First-principles data

Na2LiP7 (sodium lithium phosphide) in P-1, temperature: 300 / r2SCAN / c-axis lattice thermal conductivity at 300 K from the Boltzmann transport equation with r2SCAN: 0.51 W m⁻¹ K⁻¹
ordered Cs1.5K0.5ReN3 in Cmc21, temperature: 300 / r2SCAN / c-axis lattice thermal conductivity at 300 K from the Boltzmann transport equation with r2SCAN: 0.65 W m⁻¹ K⁻¹
Si3BC3P in R3m, temperature: 300, grain: 20 / r2SCAN+rVV10 / c-axis lattice thermal conductivity at 300 K from the Boltzmann transport equation with r2SCAN: 337.55 W m⁻¹ K⁻¹
AlCsSi7P2 in P21/m, temperature: 300 / r2SCAN / c-axis lattice thermal conductivity at 300 K from the Boltzmann transport equation with r2SCAN: 1.59 W m⁻¹ K⁻¹
triclinic magnesium pyroborate, temperature: 300 / r2SCAN / c-axis lattice thermal conductivity at 300 K from the Boltzmann transport equation with r2SCAN: 9.73 W m⁻¹ K⁻¹
ordered Hg0.5Cd0.5Te in I-42d, temperature: 300 / r2SCAN+rVV10 / c-axis lattice thermal conductivity at 300 K from the Boltzmann transport equation with r2SCAN: 0.64 W m⁻¹ K⁻¹
Bi8Sn2AuRh9Zr6Hf4 in P-4, temperature: 300 / r2SCAN / c-axis lattice thermal conductivity at 300 K from the Boltzmann transport equation with r2SCAN: 6.48 W m⁻¹ K⁻¹
ordered Ge0.5Si0.5O2 in C2221, temperature: 300 / r2SCAN / c-axis lattice thermal conductivity at 300 K from the Boltzmann transport equation with r2SCAN: 7.00 W m⁻¹ K⁻¹
chalcopyrite BeSiN2 in I-42d, temperature: 300, grain: 20 / r2SCAN / c-axis lattice thermal conductivity at 300 K from the Boltzmann transport equation with r2SCAN: 204.64 W m⁻¹ K⁻¹
BeB7As7Te in Pmm2, temperature: 300 / r2SCAN / c-axis lattice thermal conductivity at 300 K from the Boltzmann transport equation with r2SCAN: 53.47 W m⁻¹ K⁻¹ / increase in κ_L from natural abundance to isotopically pure at 300 K in r2SCAN: 15.4 %
SbAsTe3 in C2/m, temperature: 300 / r2SCAN+rVV10 / c-axis lattice thermal conductivity at 300 K from the Boltzmann transport equation with r2SCAN: 1.02 W m⁻¹ K⁻¹
Ga3ZnON3 in P3m1, temperature: 300, grain: 20 / r2SCAN / c-axis lattice thermal conductivity at 300 K from the Boltzmann transport equation with r2SCAN: 59.92 W m⁻¹ K⁻¹
aluminum arsenate in Cmmm, temperature: 300 / r2SCAN / c-axis lattice thermal conductivity at 300 K from the Boltzmann transport equation with r2SCAN: 66.91 W m⁻¹ K⁻¹
TiGeO4 in Cmmm, temperature: 300 / r2SCAN / c-axis lattice thermal conductivity at 300 K from the Boltzmann transport equation with r2SCAN: 28.48 W m⁻¹ K⁻¹
MgGa2N2 in R-3m, temperature: 300 / r2SCAN / c-axis lattice thermal conductivity at 300 K from the Boltzmann transport equation with r2SCAN: 23.06 W m⁻¹ K⁻¹
LiBeP (lithium beryllium phosphide) in P63mc, temperature: 300, grain: 20 / r2SCAN+rVV10 / c-axis lattice thermal conductivity at 300 K from the Boltzmann transport equation with r2SCAN: 11.81 W m⁻¹ K⁻¹